| Formula | Space group | Functional | Bader charge of H [e] |
|---|---|---|---|
| Rh₂MgH₅ | P4/mmm, #123 | r²SCAN | -0.23 |
| ReK₂H₉ | R32, #155 | r²SCAN | -0.33 |
| RuCs₂AsH₆ | Imm2, #44 | r²SCAN | -0.27 |
| Rh₂NaH₇ | Cmmm, #65 | r²SCAN | -0.20 |